{"compound": "Pd₄Te", "space_group": "Fdd2, #43", "method": "DFT-r2SCAN", "shear modulus [GPa]": 22, "Young's modulus [GPa]": 62}
{"compound": "Lu6Zr26C31", "space_group": "Pm-3m", "method": "DFT-r2SCAN", "shear modulus [GPa]": 150, "Young's modulus [GPa]": 362}
{"compound": "InAl₃Sb₄", "space_group": "Pmn2₁, #31", "method": "DFT-r2SCAN", "shear modulus [GPa]": 29, "Young's modulus [GPa]": 74}
{"compound": "PtCu", "space_group": "Fd3̄m, #227", "method": "DFT-r2SCAN", "shear modulus [GPa]": 78, "Young's modulus [GPa]": 210}
{"compound": "GaTi4Se8I", "space_group": "R3m", "method": "r2SCAN+rVV10", "shear modulus [GPa]": 9, "Young's modulus [GPa]": 24}
{"compound": "AuIn", "space_group": "Fm3̄m, #225", "method": "DFT-r2SCAN", "shear modulus [GPa]": 11, "Young's modulus [GPa]": 31}
{"compound": "MnRu₃Ga₄", "space_group": "Im3̄m, #229", "method": "DFT-r2SCAN", "shear modulus [GPa]": 99, "Young's modulus [GPa]": 254}
{"compound": "LiMnP3O9", "space_group": "P212121", "method": "DFT-r2SCAN", "shear modulus [GPa]": 39, "Young's modulus [GPa]": 100}
{"compound": "Ca12Ga11Si12AsN36", "space_group": "P1", "method": "DFT-r2SCAN", "shear modulus [GPa]": 84, "Young's modulus [GPa]": 216}
{"compound": "YPdAu", "space_group": "I4mm, #107", "method": "DFT-r2SCAN", "shear modulus [GPa]": 36, "Young's modulus [GPa]": 97}
{"compound": "Bi₂NbO₄Cl₃", "space_group": "P2₁/m, #11", "method": "r2SCAN+rVV10", "shear modulus [GPa]": 28, "Young's modulus [GPa]": 70}
{"compound": "V3Ge2Si4", "space_group": "C222", "method": "DFT-r2SCAN", "shear modulus [GPa]": 145, "Young's modulus [GPa]": 340}
{"compound": "TaNbN₃", "space_group": "Pmmn, #59", "method": "DFT-r2SCAN", "shear modulus [GPa]": 184, "Young's modulus [GPa]": 469}
{"compound": "CdMn₂FeTe₄", "space_group": "I4̄2m, #121", "method": "r2SCAN+rVV10", "shear modulus [GPa]": 13, "Young's modulus [GPa]": 35}
{"compound": "MgSiSb₂", "space_group": "I4̄2d, #122", "method": "r2SCAN+rVV10", "shear modulus [GPa]": 22, "Young's modulus [GPa]": 58}
{"compound": "BaSrSc₆Ti₂Os₆Sb₂", "space_group": "Pmm2, #25", "method": "DFT-r2SCAN", "shear modulus [GPa]": 47, "Young's modulus [GPa]": 116}